Within HSE06-D3(BJ)//r2SCAN+rVV10, the reaction N-H* + HfCp(NMe2)3 → N-Hf(C5H5)(NMe2)2* + HNMe2 (HfCp(NMe2)3 = (cyclopentadienyl)tris(dimethylamido)hafnium) at a full inhibitor layer of hexafluoroacetylacetone (enol) (bound by Hhfac + NH2* → C5HO2F6* + NH3; 1.7 per nm²), less one molecule per cell, on amorphous Si3N4 with 4.3×10¹⁴ cm⁻² NH2 and 4.3×10¹⁴ cm⁻² NH (cell footprint 1.16 nm²) (remark: not checked against measurements; its edge-sharing tetrahedra may be unusually reactive; one patch of a glass that a learned potential made; the slab has a lower form) is found to have a transition-state level, with the zero of energy at the separated reactants of -0.45 eV, an activation barrier from the adsorbed state of 0.69 eV, a shift of the transition-state energy by the inhibitor, inhibited less uninhibited surface, each at its best site of 0.14 eV, a ΔE_rxn (separated reactants → adsorbed products) of -1.09 eV and a reaction energy between isolated reactants and isolated products of -0.80 eV.

The reaction [S]* + Mo(NtBu)2(NMe2)2 → NMe2* + [S]Mo(NtBu)2(NMe2)* (Mo(NtBu)2(NMe2)2 = bis(tert-butylimido)bis(dimethylamido)molybdenum) at a full inhibitor layer of butanethiol (bound by BuSH → C4H9* + S* + ½ H2; 2.7 per nm²) on bare W(110) (1.48 nm² cell) was studied in optB88-vdW//r2SCAN+rVV10 (remark: not checked against measurements; an unconfirmed saddle), where its transition-state level, with the zero of energy at the separated reactants equals 0.52 eV and its activation barrier from the adsorbed state equals 1.64 eV.

The reaction [C4H9O3P]H* + Hf(OtBu)4 → [C4H9O3P]Hf(OtBu)3* + tBuOH (Hf(OtBu)4 = tetrakis(tert-butoxo)hafnium) at a full inhibitor layer of butylphosphonic acid (bound by BuPO3H2 + OH* → PC4H10O3* + H2O; 3.4 per nm²) on a-SiO2 with a surface OH coverage of 4.1 per nm² (cell footprint 1.45 nm²) was studied in HSE06-D3(BJ)//r2SCAN+rVV10 (remark: not checked against measurements; one patch of a glass that a learned potential made; the slab has a lower form; the top may be a constrained point on the way into the layer), where its transition-state level, with the zero of energy at the separated reactants equals -0.38 eV.

The reaction [I]* + HfCl4 → Cl* + [I]HfCl3* at a full inhibitor layer of iodoethane (bound by EtI → C2H5* + I*; 1.7 per nm²), less one molecule per cell, on a-HfO2 with a surface OH coverage of 6.7 per nm² (cell footprint 1.19 nm²) was studied in HSE06-D3(BJ)//r2SCAN+rVV10 (remark: not checked against measurements; one patch of a glass that a learned potential made), where its transition-state level, with the zero of energy at the separated reactants equals -0.48 eV, its activation barrier from the adsorbed state equals 2.24 eV and its reaction energy between isolated reactants and isolated products equals 0.25 eV.